Computed values

## hydrogenated amorphous silicon carbide (SiC:H) with 42% H (modelled as Si40C44H60), one He atom, at one cell's lowest site, centred 2.42 Å from the nearest atom of the undisturbed glass, closest contact He to H 2.44 Å
r2SCAN+rVV10 results
remark: not checked against measurements; the glass is a bond-switching model
solution energy (from the free gas, negative if bound): -0.02 eV
zero-point correction to the solution energy: 0.03 eV

## CH3N(C)CCHN(CH2)CH2* → CH2N(CH2)CHC* + CH3NC* on Ni-terminated δ-Ni2Si(100) (b < a < c)
optB88-vdW//rev-vdW-DF2 results
remark: not checked against measurements
reaction energy (each species adsorbed separately): -0.29 eV

## non-crystalline HfO2 with 6.7 surface OH groups per square nanometer, reaction HexSH → C6H13S* + H* (by S-H scission; HexSH = hexanethiol), surface cell area 1.19 nm²
ωB97M-V//r2SCAN+rVV10 results
remark: r2SCAN+rVV10 missed its lab check on barriers; one patch of a glass that a learned potential made; other bonds change too
activation barrier (from the adsorbed state): 0.59 eV
transition-state energy (relative to the separated reactants): -0.74 eV

## amorphous Si3N4 with 4.3 NH2 and 4.3 NH per nm², Mo(CO)6 adsorbed on a full inhibitor layer of butyltrihydroxysilane (bound by Si(nBu)(OH)3 + NH2* → SiC4H11O3* + NH3; 3.4 per nm²), less one molecule per cell,, 1.16 nm² cell, gas at 10 Pa
transition-state theory on rev-vdW-DF2//r2SCAN+rVV10 results
remark: not checked against measurements; one patch of a glass that a learned potential made; the reference layer relaxed to a lower form; the slab has a lower form; with estimated vibrations
log10 of the equilibrium fractional coverage by the intact molecule, ignoring reactions (250 °C): -6.2

## amorphous HfO2 on amorphous Al2O3, Al atom (bonded to 5 O at 1.81 to 1.92 Å; 0.5 Å into the amorphous Al2O3 from the interface) in a stack
PBEsol ΔSCF on HSE06 geometries results
remark: atoms' shifts narrowly missed their lab check; one small model of the interface; the frozen core made Al's shifts 12% off in test molecules
core-level Al 2p binding-energy shift (relative to the mean line inside the amorphous Al2O3): -0.13 eV
initial-state part of the Al 2p shift (relative to the mean line inside the amorphous Al2O3): 0.10 eV
final-state (screening) part of the Al 2p shift (relative to the mean line inside the amorphous Al2O3): -0.23 eV

## amorphous InGaZnO_x (In/Ga/Zn molar ratio 4/2/3), Ga atom (bonded to 4 O at 1.80 to 1.86 Å), defect-free, melt-quenched sample 6
LAK on r2SCAN geometries results
remark: such values missed their lab check; a learned potential made the glass
quadrupole coupling C_Q of ⁷¹Ga: 15.0 MHz

## otherwise clean Si (001)-2×1 surface with −3.0% in-plane lattice strain, reaction SiH2Cl* → SiHCl* + H* (decomposition of an adsorbed fragment; the group's H moves to a surface Si atom that is two bonds from its site, and its Si atom bonds to a surface Si atom that is two bonds from its site) at the two atoms of one dimer (Si-SiH2Cl and Si-Cl), 2.22 nm² supercell
r2SCAN+rVV10 results
remark: this method missed its lab check on barriers; a state with two lone dangling bonds may have a lower, spin-polarized form; the saddle may be that of another motion
activation barrier: 1.10 eV
reverse barrier: 1.87 eV

## α-quartz SiO2(0001) with 9.7 geminal OH groups per nm², etch step (*O)2Si(OH)2 + HF(g) → (*O)2SiF(OH) + H2O(g) (HF replacing OH, with a neighbouring group of the surface as the proton's relay), 1.44 nm² supercell
HSE06-D3(BJ)//r2SCAN+rVV10 results
remark: r2SCAN+rVV10 missed its lab check on barriers; a lower path may exist
activation barrier (from the adsorbed state): 1.38 eV
transition-state energy (relative to the separated reactants): 0.83 eV
reverse barrier (from the adsorbed products): 1.21 eV